First-principles data

1. Nb2HfO7 (Pa-3, no. 205), at 2 GPa: HSE06 calculated band gap Eg 5.38 eV
2. In2LuLa5N2 (I4/mmm, no. 139): SCAN+rVV10 E_f -1.11 eV atom⁻¹